Simulation summary

[r²SCAN molecular dynamics] rearranged form of amorphous HfO2 with F, then modified (added HF: 6.7 per nm²), recoil ejection of HfF5 from the surface, collective kick of the HfF5 unit (shared ligands in) along the surface normal, outward, 2 Hf–F and 3 F–Hf bonds to the surface, Hf at −1.62 Å relative to the highest atom, 1.19 nm² cell, 0 K, one 12.83 eV trajectory (remark: may be off, as the trajectory didn't conserve energy well; a learned potential made the glass): magnetic moment within the HfF5's atomic spheres (at 148.3 fs) = 0.00 μB, magnetic moment within the HfF5's atomic spheres (at 172.3 fs) = 0.00 μB, magnetic moment within the HfF5's atomic spheres (at 197.8 fs) = 0.00 μB, magnetic moment within the HfF5's atomic spheres (at 223.3 fs) = 0.00 μB, magnetic moment within the HfF5's atomic spheres (at 248.8 fs) = 0.00 μB, magnetic moment within the HfF5's atomic spheres (at 274.3 fs) = 0.00 μB